{"formula": "interstitial O in amorphous Ga-Zn oxide (Ga:Zn = 1:1)", "case": "at a site where it rests at charge 0 as a peroxide ion, with O bonded to Ga at 1.92 Å, Ga at 1.93 Å, and O bonded to Zn at 2.04 Å, Zn at 2.13 Å", "xc": "HSE06 (relaxed in HSE06)", "remark": "a learned potential made the glass; not checked against measurements, and a related check on crystals missed; the RPA puts such levels lower in energy; one site in one model; may include the glass's own relaxation; includes a lasting rearrangement of the glass", "(0/2−) transition level below the conduction band [eV]": 1.53}
{"formula": "clean Si(111)-2×2 with adatoms", "case": "band of the symmetric Ge-H stretch of GeH3 bonded to Si (2 modes per cell) at the reacting site after the step Ge2H6(g) → GeH3* + GeH3* (at an adatom and the nearest rest atom (bare Si and bare Si)), 1.5 nm² cell", "xc": "r²SCAN+rVV10", "remark": "the product may have lower forms", "harmonic wavenumber of the lowest mode in the band [1/cm]": 2109, "highest harmonic normal-mode frequency within the band [1/cm]": 2120}
{"formula": "IrAl", "sg": "Pm-3m", "case": "V_Al–I complex, I coordinated by 8 Ir and 6 Al, vacancy formation energy included, I from HI releasing H2, removed Al referenced to elemental Al", "xc": "DFT (r2SCAN)", "remark": "not checked against measurements; the real crystal is probably full of vacancies, unlike this ideal one", "dissolution energy neglecting zero-point vibrations [eV]": 8.79, "ZPE-corrected solution energy [eV]": 8.81}
{"formula": "wurtzite AlN", "sg": "P63mc", "case": "Pd on Al's site, charge 0, spin 3/2, about C3v symmetry, nucleus: Pd with 4 N at 2.08 to 2.10 Å, part of the defect and with the most spin", "xc": "r²SCAN on HSE06 geometries", "remark": "transition-metal guests' couplings missed their lab check; the orbital term is left out, and may be large", "Pd-105 anisotropic hf coupling b (A_parallel = a_iso + 2b) [MHz]": 1.38}
{"formula": "SiH3SiHSiH3 adsorbed on Si-terminated tetragonal MoSi2(112) precovered with 1.8 C6H6 per nm²", "case": "1.65 nm² cell", "xc": "optB88-vdW//rev-vdW-DF2", "remark": "the same calculation in rev-vdW-DF2 missed its lab check on clean surfaces; the clean surface's cell may differ in width", "ΔE_ads relative to the clean surface (positive = weaker adsorption) [eV]": 0.08}
{"formula": "adsorbed SiH3N(CH3)2 on the mixed Ni/Si-terminated (111) surface of NiSi with an ethylcyclopentadienyl (EtCp) precoverage of 1.9 per nm²", "case": "surface cell area 1.54 nm²", "xc": "r²SCAN+rVV10//rev-vdW-DF2", "remark": "the same calculation in rev-vdW-DF2 missed its lab check on clean surfaces; an adsorbed state may be short-lived; it may split as it lands; the clean surface's cell may differ in width", "ΔE_ads relative to the clean surface (positive = weaker adsorption) [eV]": 0.50}
{"formula": "hydrogen-occupied oxygen vacancy (one H) in a-Ga-Sn-Zn-O, metal atomic ratio Ga:Sn:Zn = 1:2:4", "case": "site average", "xc": "hybrid DFT (HSE06)", "remark": "a learned potential made the glass; not checked against measurements", "Ea,min of the single hop from H on metal to hydroxyl, q = +1 [eV]": 1.41, "easiest single-hop barrier for hydrogen migration among the metal cations, charge state +1 [eV]": 1.55}
{"formula": "Si(110) with all other surface sites terminated by H", "case": "reaction I* + H* → HI(g) (recombinative desorption) at two bonded surface atoms (Si-I and Ge-H), 1.25 nm² supercell", "xc": "r²SCAN+rVV10", "zero-point correction to the reaction energy to the separated products [eV]": -0.10}